crystal, symmetry, case, functional, remark, substitution energy [eV]
Al7P2AsSb4, "R3m, rhombohedral", "Ge-on-Sb substitution (site 1 of 4), on 1 of 16 sublattice sites", PET-OMat-S (machine-learned potential), -, 0.56
Ag6SrAs2, "P4/mmm, tetragonal", "Cu-on-Ag substitution (site 1 of 3), on 1 of 24 sublattice sites", hybrid DFT (HSE06), -, 0.32
Ti5C4O, R-3m, "Cl substituting for C (site 1 of 2), 1 in 16", MACE-MPA-0 (machine-learned potential), -, 1.55
Ti2FePd9, P4/mmm, "Nb substituting for Ti, 1 in 8", PET-OMat-S (machine-learned potential), -, 0.92
La3Co2Ni4, C2/m, "Y substituting for La (site 2 of 2), 1 in 9", DFT (LDA), doubtful: it includes the strain energy of another functional's geometry, -0.41
Heusler NbNi2Ga, Fm-3m, "Ta substituting for Nb, 1 in 8", PET-OMat-S (machine-learned potential), -, -0.10
In2Te3, "Cm, monoclinic", "Sb-on-Te substitution (3-fold site), on 1 of 21 sublattice sites", DFT (r2SCAN), doubtful: it includes the strain energy of another functional's geometry, 1.00
Al5Ga3As6Sb2, "Cm, monoclinic", "Si-on-Sb substitution (next to 3 Al and 1 Ga), on 1 of 6 sublattice sites", DFT-PBEsol, -, 0.54
BiAu3Ca2, "P6/mmm, hexagonal", "Ti-on-Ca substitution (next to 12 Au and 2 Ca), on 1 of 12 sublattice sites", r²SCAN+D3(BJ), doubtful: it includes the strain energy of another functional's geometry, 2.01
RuAsSe, "P2_1, monoclinic", "Bi-on-As substitution (site 1 of 2), on 1 of 12 sublattice sites", SevenNet-0+D3(BJ) (machine-learned potential), -, 1.00
Si2CN4, "Aea2, orthorhombic", "Sn-on-C substitution, on 1 of 4 sublattice sites", PET-OMAD-S (machine-learned potential), -, 3.80
ZrCo2Si2, "I4/mmm, tetragonal", "Sr-on-Zr substitution, on 1 of 5 sublattice sites", hybrid DFT (HSE06), -, 2.56
Mg3Pb5S8, Amm2, "Ga substituting for Mg (site 1 of 2), 1 in 6", mBEEF, doubtful: it includes the strain energy of another functional's geometry, 2.77
Al8CuPt2Rh, "P422, tetragonal", "Ag-on-Pt substitution (next to 8 Al and 2 Cu), on 1 of 4 sublattice sites", vdW-DF-cx, doubtful: it includes the strain energy of another functional's geometry, 2.31
ScGeSb3Te7, "P3m1, trigonal", "Bi-on-Te substitution (site 6 of 7), on 1 of 28 sublattice sites", DFT (r2SCAN), doubtful: it includes the strain energy of another functional's geometry, 1.11
Li2GeZrSe4, "P2/m, monoclinic", "P-on-Se substitution (next to 1 Ge, 3 Li and 2 Zr), on 1 of 16 sublattice sites", DFT (r2SCAN), -, 1.42